Within HISS, interstitial F in amorphous In-Ga-Zn oxide (In:Ga:Zn = 2:1:3) (at a site where it rests at charge -1 as a fluoride ion, with F bonded to Zn at 1.95 Å, Zn at 1.96 Å, In at 2.60 Å, Fermi level at the conduction band minimum, against ½F2) (remark: a learned potential made the glass; not checked against measurements; one site in one model) is found to have a formation energy (charge -1) of -3.65 eV.
[TiO(C<sub>2</sub>H<sub>6</sub>O<sub>7</sub>P<sub>2</sub>)(H<sub>2</sub>O)<sub>3</sub>](aq) (octahedral, singlet, ligand bound by 2 phosphoryl O, protonated at alcohol O and phosphoryl O ×2; ligand, in any protonation state: 1-hydroxyethane-1,1-diphosphonate) was studied in B3LYP-D4/C-PCM with 12 explicit outer waters, where its mean bond length from Ti to the ligand's phosphoryl O equals 1.980 Å, its mean bond length from Ti to oxo equals 1.647 Å, its mean bond length from Ti to water equals 2.215 Å, its number of hydrogen bonds donated to the outer waters equals 7 and its number of hydrogen bonds accepted from the outer waters equals 7.
Within r2SCAN on r2SCAN+rVV10 geometries, reacted HCl (split into Cl (on Al) and H (on N)) on AlN(10-10) (clean surface) (at a coverage of 1.08/nm²) (remark: other products may be lower) is found to have a shift of the vacuum level by the adsorbate (relative to the adsorbate-free surface) of 0.58 eV.
Within r2SCAN+rVV10, the reaction Si-N + H2O → Si-OH + H-N of one molecule with one Si-N bond in hydrogenated amorphous SiCN with 39 atomic percent hydrogen (simulated as Si<sub>36</sub>N<sub>22</sub>C<sub>28</sub>H<sub>54</sub>) (local geometry of one site picked for a low-energy final state: 1.79 Å bond from the attacked Si (4 N ligands) to the leaving N (bound to 3 Si, angles to the bond 112° and 127°)) (remark: barely checked against measurements; the glass is a bond-switching model; probably about 0.2 eV too low, to judge by coupled cluster on molecules) is found to have a transition-state energy (relative to the free gas and the empty glass) of 2.18 eV and an activation barrier (from the molecule's lowest state beside the bond) of 1.08 eV.
a free-standing (001) film of 6 cation layers cut from anatase (I41/amd) TiO2 (2×2 cell, with 8 H2O taken up on each face per 57 Å² cell) was studied in r2SCAN+rVV10 (remark: not checked against measurements), where its mean bond length of OH bound to 2 cations (at the surface) equals 2.05 Å, its mean Bader charge of OH bound to 2 cations (at the surface) equals -0.65 e, its mean Bader charge of H2O bound to no cations (at the surface) equals 0.01 e, its mean bond length of H2O bound to 1 cation (at the surface) equals 2.12 Å and its mean Bader charge of H2O bound to 1 cation (at the surface) equals 0.01 e.
RP Ba<sub>3</sub>Zr<sub>2</sub>O<sub>7</sub> ((001) film at 0% biaxial strain, space group Cmcm, the ideal Ruddlesden-Popper cell's axes a ≤ b, single domain at 0 K and fixed strain) was studied in LDA (remark: not checked against measurements; functionals give different space groups), where its permittivity between fields of ±1 MV/cm (normal to the film) equals 24.3, its polarization induced by 1 MV/cm (normal to the film) equals 2.06 μC/cm² and its energy density stored at 1 MV/cm (normal to the film) equals 1.03 J/cm³.
a bilayer of GaSe-type In2SSe (Se-In-In-S from the bottom) on InSe in AbbA BccB stacking (sites lettered from the bottom, anions in capitals, strained to a common lattice) was studied in rev-vdW-DF2 (remark: not checked against measurements; sensitive to the choice of valence shells), where its interlayer spacing between the facing atomic planes equals 3.029 Å.
A substitutional nickel dopant (NiSi) in elemental silicon-I (charge -2, spin 1, about C3v symmetry, nucleus: Si with 4 Si at 2.34 to 2.36 Å, 3.95 Å from the atom with the most spin, mean of 3 alike) was studied in PBEsol on HSE06 geometries, where its net spin on the atom (in its Voronoi cell) equals 0.013 electrons.
Within r2SCAN+rVV10//rev-vdW-DF2, the reaction TiHF3* + H* → TiF3* + H2* on Al-terminated Al3Ti(110) (remark: this method puts whole depositions too far uphill; may include the slab's own magnetism) is found to have a reaction energy (each species adsorbed separately) of 0.75 eV.
The reaction Si-CH3 + HF → Si-F + CH4 of one molecule with one Si-CH3 bond in organosilicate glass (SiCOH) with two methyl groups to three Si (modelled as Si27C18O45H54) (at one 1.83 Å bond picked as typical, with the attacked Si bonded to 3 O and 1 C, and the leaving C to 3 H and 1 Si at angles of 110°, 110° and 113° to the bond) was studied in r2SCAN+rVV10 (remark: the glass is a bond-switching model), where its zero-point correction to the energy of the molecule beside the bond before it reacts (relative to the free gas and the empty glass) equals 0.08 eV, its zero-point correction to the transition-state energy (relative to the free gas and the empty glass) equals -0.02 eV and its zero-point correction to the reaction energy (from the free gas and the empty glass, with the by-product removed to the gas) equals 0.03 eV.
the gas-phase reaction e + Ta(NH<sub>2</sub>) → Ta⁺ + NH<sub>2</sub> + 2e was studied in CCSD(T)//ωB97X-D3(BJ) (remark: not checked against measurements; an atom's spin-orbit lowering may be too small), where its thermochemical threshold energy at 0 K equals 11.53 eV.
Within scalar-relativistic CCSD(T), a neutral Li atom interacting with a neutral Kr atom in vacuum (state: lowest found, energy reference: free atoms) (remark: not checked against measurements) is found to have an interaction energy (0.8 Å apart) of 69.62 eV, an interaction energy (0.9 Å apart) of 48.52 eV, an interaction energy (1 Å apart) of 34.28 eV, an interaction energy (1.1 Å apart) of 24.16 eV, an interaction energy (1.2 Å apart) of 16.88 eV and an interaction energy (1.3 Å apart) of 11.70 eV.